DFT results

ZrSnS₃Te [#156], neutral Li interstitial defect (Liᵢ), calculated in a cell of 24 atoms
functional: r2SCAN+D3(BJ)
maximum atomic displacement in the host lattice: 0.070 Å

monoclinic Lu2O3 [C2/m], neutral Lu interstitial, 30-atom cell
functional: DFT (r2SCAN)
maximum atomic displacement in the host lattice: 0.496 Å